Simulation summary

Task: estimate the HSE result for the (11-20) surface of LuTlS2 (R-3m) (5.8 Å film).
Answer: ionization potential 4.70 eV

Q: What does vdW-DF3-opt1 give for a two-dimensional structure of MoSeTe (P6_3mc) (1L) (remark: doubtful)?
A: The ionization potential is 5.69 eV.